First-principles data

Task: estimate the r²SCAN+rVV10 result for an O atom (in C3H9OSi; bonded to C and Si; accepting an H bond from O) of the adsorbed product of the step O-H* + SiMe3(OMe) → O-SiMe2(OMe)* + CH4 on amorphous SiO2 with 4.1 OH groups/nm² (coverage 0.69 per nm²) (remark: one small patch, and a learned potential made the glass; the surface is metastable, as it has a lower form; the product may have lower forms).
Answer: r(O-C) 1.43 Å, r(O-Si) 1.67 Å, accepted H-bond length (H···acceptor, O donor) 1.66 Å and vertical distance above the highest heavy atom of the adsorbate-free surface 0.1 Å